crystal & system & theory & remark & result \\
\hline
Cl-covered Si(001)-2×1 & reaction GeH4(g) + Cl* → H* + GeH3Cl(g) (exchange with a surface group; the two bonds swap partners) at a surface Si atom, slab model with a 2.36 nm² lateral cell & transition-state theory on RPBE//r2SCAN+rVV10 & not checked against measurements & log10 of the reaction rate per free site in s⁻¹ from the gas at 1 Torr and 400 °C -13.9; log10 of the reaction rate per free site in s⁻¹ from the gas at 1 Torr and 600 °C -9.9; log10 of the reaction rate per free site in s⁻¹ from the gas at 1 Torr and 800 °C -7.4; log10 of the reaction rate per free site in s⁻¹ from the gas at 1 Torr and 1000 °C -5.7 \\
α-cristobalite SiO2(101) with 4.9 single silanols per nm² & etch step (*CH2)2(*O)SiF + HF(g) → (*CH2)(*O)SiF2 + *CH3 (HF breaking the Si-C back bond; CH2 in place of two of the site's O neighbours), 1.63 nm² cell & transition-state theory on ωB97M-V//r2SCAN+rVV10 with a CCSD(T) cluster correction & r2SCAN+rVV10 missed its lab check on barriers & log10 of the reaction rate per free site (s⁻¹) from the gas at 1 Torr and 25 °C -27.8; log10 of the reaction rate per free site (s⁻¹) from the gas at 1 Torr and 250 °C -14.8; log10 of the reaction rate per free site (s⁻¹) from the gas at 1 Torr and 600 °C -7.9; log10(k/s⁻¹) from the adsorbed state at 25 °C -27.5; log10(k/s⁻¹) from the adsorbed state at 250 °C -10.5; log10(k/s⁻¹) from the adsorbed state at 600 °C -1.4 \\